{"formula": "pristine TiN(100)", "case": "reaction IMe → C5H7N2* + H* (by C-H scission, with the H going to the surface's N; IMe = 1,3-dimethylimidazol-2-ylidene), in-plane cell area 1.16 nm²", "xc": "RPBE//r2SCAN+rVV10", "remark": "not checked against measurements", "reaction energy to the adsorbed products, relative to the separated reactants [eV]": 0.65}
{"formula": "the gas-phase ion-pair formation e⁻ + GeHF2Cl → GeHF2⁺ + Cl⁻ + e⁻", "xc": "ωB97M-V//ωB97X-D3(BJ)", "remark": "not checked against measurements", "thermochemical threshold at 0 K [eV]": 9.46}
{"formula": "amorphous Si3N4 surface with 4.3 NH2 nm⁻² and 4.3 NH nm⁻²", "case": "reaction N-H* + MoO2Cl2 → N-MoO2Cl* + HCl at a full inhibitor layer of acetic acid (bound by AcOH + NH2* → C2H3O2* + NH3; 4.3 per nm²), less one molecule per cell,, 1.16 nm² periodic slab, gas held at 10 Pa", "xc": "transition-state theory on r2SCAN+rVV10", "remark": "not checked against measurements; its edge-sharing tetrahedra may be unusually reactive; one patch of a glass that a learned potential made; the slab has a lower form; with estimated vibrations", "log10(r_net / s⁻¹) per site at 250 °C, competing reactions neglected": 1.1, "log10(r_net / s⁻¹) per site at 400 °C, competing reactions neglected": 0.8, "log10(r_net / s⁻¹) per site at 550 °C, competing reactions neglected": 0.6}
{"formula": "a-SiO2 with an OH site density of 4.1 sites/nm²", "case": "reaction O-H* + Hf(OtBu)4 → O-Hf(OtBu)3* + tBuOH (Hf(OtBu)4 = tetrakis(tert-butoxo)hafnium) at a full inhibitor layer of acetic acid (bound by AcOH + OH* → C2H3O2* + H2O; 3.4 per nm²), less one molecule per cell,, 1.45 nm² periodic slab, gas held at 10 Pa", "xc": "transition-state theory on optB88-vdW//r2SCAN+rVV10", "remark": "not checked against measurements; an unconfirmed saddle; one patch of a glass that a learned potential made; the separated products may be too high; the slab has a lower form; with estimated vibrations", "log10(r_net / s⁻¹) per site at 150 °C, competing reactions neglected": 4.1, "log10(r_net / s⁻¹) per site at 250 °C, competing reactions neglected": 4.0, "log10(r_net / s⁻¹) per site at 350 °C, competing reactions neglected": 3.5}
{"formula": "a-Ga-Zn-O (cation ratio Ga:Zn = 1:2)", "case": "O atom (bonded to 1 Ga and 3 Zn; 3.19 Å from the defect) at an O vacancy holding one H (charge -1; as H on metal; the missing O was bonded to 2 Ga and 1 Zn; nearest metals Zn at 1.6 Å, Ga at 1.8 Å, Zn at 3.0 Å, Ga at 3.2 Å and Zn at 3.3 Å)", "xc": "LAK on r2SCAN geometries", "remark": "such values missed their lab check; a learned potential made the glass; metals trap two of the electrons, and in HSE06 such forms are almost never as stable as charge +1", "NQCC C_Q for ¹⁷O [MHz]": 2.99}
{"formula": "C", "sg": "Fd-3m", "case": "Nb on C's site, in its lowest form at each charge", "xc": "DD-r2SCAN", "principal value of the isotropic elastic dipole tensor, P, for q = -1 and EF = E_VBM (positive = expansive) [eV]": 45.7}
{"formula": "atomic Br adlayer on Mo(111)", "case": "slab cell with a surface area of 1.2 nm²", "xc": "rev-vdW-DF2", "remark": "the surface itself rearranges; at best metastable in rev-vdW-DF2", "average formation energy per adsorbate with respect to Br2 gas, 11.6 adsorbates/nm² [eV]": -1.87}
{"formula": "the gas-phase reaction RhCl(PF3)2 → Rh(PF3)2 + Cl", "xc": "RPBE//PBE0-D3(BJ)", "remark": "not checked against measurements", "molar reaction enthalpy at 298 K [kJ/mol]": 331.2}
{"formula": "the gas-phase ion-pair formation e⁻ + InH2(OMe) → InH2⁺ + OCH3⁻ + e⁻", "xc": "B2GP-PLYP-D3(BJ)//ωB97X-D3(BJ)", "remark": "not checked against measurements", "thermochemical threshold at 0 K [eV]": 8.52}
{"formula": "a-InGaZnO4 (cooling rate 3 K/ps)", "case": "Ga atom (bonded to 4 O; 3.26 Å from the defect) at interstitial H (charge +1; as a hydroxyl; nearest metals In at 2.3 Å, Zn at 2.4 Å, Zn at 2.4 Å, Ga at 2.7 Å and In at 2.8 Å)", "xc": "HSE06 on r2SCAN geometries", "remark": "such values missed their lab check; a learned potential made the glass; includes a lasting rearrangement of the glass", "nuclear quadrupole coupling constant C_Q of ⁷¹Ga [MHz]": 21.3}
{"formula": "clean Ru(0001)", "case": "TiCl4 adsorbed on a full inhibitor layer of butanethiol (bound by BuSH → C4H9S* + ½ H2; 5.7 per nm²), less one molecule per cell,, in-plane cell area 1.57 nm²", "xc": "optB88-vdW//r2SCAN+rVV10", "remark": "not checked against measurements; it binds more strongly between the inhibitors; the adsorbed precursor is ionized, so this holds only at about one per cell", "molecular E_ads, negative for exothermic adsorption [eV]": -1.07}
{"formula": "amorphous mixed oxide of indium, gallium and zinc in the atomic proportions 10:1:1", "case": "O atom (bonded to 3 In at 2.06 to 2.09 Å), quenched structure 3, no defects", "xc": "LAK on r2SCAN geometries", "remark": "such values missed their lab check; a learned potential made the glass", "NQCC C_Q for ¹⁷O [MHz]": 4.40}